Formula	Case	Theory	Remark	Segregation energy from the same sort of site in bulk RuAl (negative if bound) at the most stable site [eV]
interstitially dissolved F at the Σ3 (111)[1-10] symmetric tilt grain boundary in CsCl-type RuAl	1.62 solute atoms/nm²	PBEsol	not checked against measurements	-2.63